Calculations on InB₃N₄ [Imm2] with r2SCAN+D3(BJ) yield a density ρ of 3.716 g/cm3, an average nearest-neighbor distance of 1.521 angstrom, a unit-cell edge length a of 2.681 angstrom, a cell length b of 13.28 angstrom, a c-axis lattice parameter of 5.102 angstrom and a mean bond length between the In site and its 3 nearest neighbours of 1.878 angstrom.
Calculations on Ga₄PBi₃ [P-43m] with DFT (r2SCAN) yield a density ρ of 6.788 g/cm3, an average nearest-neighbor distance of 2.556 angstrom, a unit-cell edge length a of 6.120 angstrom and a mean bond length between the P site and its 4 nearest neighbours of 2.457 angstrom.